formula, space group, functional, computed band gap [eV]
La7Pt9Bi2, #65, PBE, 0.0
TlScTe2, #166, HSE06, 0.5
Ca3(CO2)(SO4)3, C222, GW (G0W0 from r2SCAN), 9.6
Ba5Al5Pb, #187, r²SCAN, 0.0